{"compound": "rhombohedral Al₅As₄In₂P₃", "space_group": "R3m", "system": "under 1 GPa pressure", "method": "HSE06", "theoretical smallest direct gap [eV]": 1.898}
{"compound": "monoclinic Pb₇Se₄SnTe₄", "space_group": "Pm", "system": "(010) in-plane biaxial strain of -0.8%", "method": "HSE06", "theoretical smallest direct gap [eV]": 0.673}
{"compound": "CCl3F3Si", "space_group": "C2/m", "method": "DSH", "theoretical smallest direct gap [eV]": 10.94}
{"compound": "ZnWO4", "space_group": "P2/c", "system": "+2% biaxial strain in the (010) plane", "method": "HSE06", "theoretical smallest direct gap [eV]": 4.513, "energy relative to the unstrained cell [meV/atom]": 6.833, "mean in-plane stress, positive in tension [GPa]": 5.119}